DFT results

At the r2SCAN level, a neutral Pd vacancy (site 1 of 2) in Pd3NiS4 (space group P42/m) (32-atom cell, from the pure elements) shows a formation energy of 2.55 eV.

According to PET-OMat-S (machine-learned potential), a neutral Al-on-N antisite (site 1 of 2) in Ti5Al2N3 (space group R-3m) (40-atom cell, from the pure elements) has a formation energy of 8.11 eV.

At the PBEsol level, a neutral Ga vacancy (site 1 of 5) in Y3AgGa12 (space group P4/mmm) (32-atom cell, from the pure elements) shows a formation energy of 1.12 eV.

According to PET-OMat-S (machine-learned potential), a neutral Nb vacancy (site 4 of 4) in HfTaNb6 (space group Amm2) (32-atom cell, from the pure elements) has a formation energy of 2.33 eV.

At the PBEsol level, the neutral C vacancy (V<sub>C</sub>) (site 8 of 8) in ordered Hf<sub>0.625</sub>Zr<sub>0.375</sub>C (space group P3m1) (relative to the pure elements, supercell of 48 atoms) shows a formation energy of 0.96 eV.

According to SevenNet-0+D3(BJ) (machine-learned potential), a neutral Zr self-interstitial (Zr<sub>i</sub>) in Zr<sub>2</sub>N<sub>2</sub>O (space group I4/mmm) (relative to the pure elements, supercell of 25 atoms) has a formation energy of 0.20 eV.

According to PET-MAD-S 1.6 (machine-learned potential), a neutral Ti vacancy (16-fold site) in Ti7Al6 (space group R-3m) (52-atom cell, Ti-rich) has a formation energy of 2.81 eV.

According to MACE-MPA-0 (machine-learned potential), a neutral Sc-on-Rh antisite defect (Sc<sub>Rh</sub>) in ScRhZn<sub>4</sub> (space group F-43m) (relative to the pure elements, supercell of 24 atoms) has a formation energy of 1.43 eV.